First-principles data

* tetragonal Ag4CuI5 (space group No. 82): r2SCAN+rVV10 formation energy -0.23 eV per atom
* CdSnTe2 (space group P3m1): r2SCAN+rVV10 formation energy -0.35 eV per atom
* ScTaO4 (space group C2/m): r2SCAN0 formation energy -3.52 eV per atom
* LiAlB4 (space group P6/mmm): r²SCAN formation energy -0.15 eV per atom
* orthorhombic Zn3SeS2 (space group No. 36): r²SCAN formation energy -0.93 eV per atom
* CdInPS (space group Pmm2): r²SCAN formation energy -0.53 eV per atom
* Cr3TiN4 (space group P-6m2): r²SCAN formation energy -0.83 eV per atom
* orthorhombic ErCl3 (space group No. 58): r2SCAN+rVV10 formation energy -2.68 eV per atom [measured: ErCl3 (C2/m): formation enthalpy -998.7 kJ/mol (298 K)]
* InSiPS (space group P1): r2SCAN+rVV10 formation energy -0.38 eV per atom
* hexagonal WMoS4 (space group No. 187): r2SCAN+rVV10 formation energy -0.93 eV per atom
* CaMnPH (space group P4/nmm): r²SCAN formation energy -0.91 eV per atom
* rhombohedral Ba2Sr2Bi3SnO12 (space group No. 148): r2SCAN+rVV10 formation energy -2.15 eV per atom
* cubic Os4AlSi3 (space group No. 229): PBEsol formation energy -0.42 eV per atom
* monoclinic Pd2PtP4S2 (space group No. 14): r2SCAN+rVV10 formation energy -0.55 eV per atom
* Sr2GeAs4 (space group I-42d): r2SCAN+rVV10 formation energy -0.76 eV per atom
* monoclinic Y2Sc4SiS5 (space group No. 12): r²SCAN formation energy -1.95 eV per atom
* orthorhombic Cs4ZnSnSb2Te2 (space group No. 49): HSE06 formation energy -0.75 eV per atom
* BaPtH3 (space group C2/c): r2SCAN+rVV10 formation energy -0.65 eV per atom
* rhombohedral TlYS2 (space group No. 166): r²SCAN formation energy -1.74 eV per atom
* cubic LiNi7O8 (space group No. 225): r²SCAN formation energy -1.26 eV per atom
* tuite (Ca3(PO4)2): r²SCAN formation energy -3.12 eV per atom [measured: Ca3(PO4)2 (phase not stated): formation enthalpy -4125 kJ/mol (298 K)]
* trigonal CoMn2N3 (space group No. 164): r²SCAN formation energy -0.30 eV per atom
* HfNbCN (space group P4/mmm): r²SCAN formation energy -1.24 eV per atom
* gamma'-MoC (space group P63/mmc): r²SCAN formation energy 0.07 eV per atom [measured: MoC (phase not stated): formation enthalpy -28.5 kJ/mol, or -0.148 eV/atom (298.15 K)]